Simulation summary

When an Al₂CO(101) slab (I4̄2d) is calculated with r2SCAN+rVV10, the surface formation energy is 2.4 J/m².

We ran DFT-r2SCAN on a chalcopyrite SnZnP₂(116) slab (I4̄2d) and found that its surface formation energy is 0.9 J/m².

When the (130) surface of Ge3SiO8 (Immm) is calculated with DFT-r2SCAN, the surface formation energy is 1.4 J/m².

We ran DFT-r2SCAN on a RuWB₆(101) slab (Imm2) and found that its surface formation energy is 3.0 J/m².

When a Bi₂LaTe₄I(112̄0) slab (P3m1) is calculated with r2SCAN+rVV10, the surface formation energy is 0.6 J/m².

When a Ge₃Te₅S(010) slab (Cc) is calculated with DFT-r2SCAN, the surface formation energy is 0.3 J/m².

We ran DFT-r2SCAN on an Al₂Cr₃Ge₄(101) slab (Fdd2) and found that its surface formation energy is 1.0 J/m².

When a SnRu₄Sc₃(110) slab (Im3̄m) is calculated with DFT-r2SCAN, the surface formation energy is 2.0 J/m².

We ran DFT-PBEsol on a CoGe₂(331) slab (Fm3̄m) (no spin) and found that its surface formation energy is 1.2 J/m².

When the (101) surface of CaCuO3 (Pnma) is calculated with DFT-r2SCAN, the surface formation energy is 0.9 J/m².

We ran r2SCAN+rVV10 on a Pb₂TlBr₅(112) slab (I4/mcm) and found that its surface formation energy is 0.3 J/m².

When an Al₃SbTe₃(011) slab (Amm2) is calculated with r2SCAN+rVV10 (remark: may be polar), the surface formation energy is 0.5 J/m².

When the (211) surface of Ba2MoO5 (P4mm) is calculated with DFT-r2SCAN, the surface formation energy is 0.6 J/m².

We ran DFT-r2SCAN on a Ga₄In₄Tl₂Te₁₉(100) slab (P4̄) and found that its surface formation energy is 0.1 J/m².

We ran DFT-r2SCAN on a La₂Si₂As₂P₃H(101) slab (P2₁) and found that its surface formation energy is 0.7 J/m².

When a Fe₂SrOS₂(011) slab (Pmmn) is calculated with DFT-r2SCAN, the surface formation energy is 0.5 J/m².